Computed values

Compound  Case  Functional  Remark  ⁷³Ge Fermi contact hyperfine interaction [MHz]  ⁷³Ge axial hyperfine parameter b (defined by A∥ = a + 2b) [MHz]
zinc-blende SiGe  Cu dopant on a Si site, an ordered alloy, charge -2, spin 1/2, about Cs symmetry, nucleus: Ge with 4 Si at 2.40 to 2.41 Å, 3.99 Å from the atom with the most spin, mean of 2 alike  DD-PBE0 on HSE06 geometries  the isotropic part lacks core polarization  -7.77  -1.52
tetragonal GeO2  Ge vacancy, charge -2, spin 1, about Ci symmetry, nucleus: Ge with 6 O at 1.87 to 1.94 Å, 3.27 Å from the atom with the most spin, mean of 2 alike  r2SCAN on HSE06 geometries  the isotropic part lacks core polarization  0.90  -0.04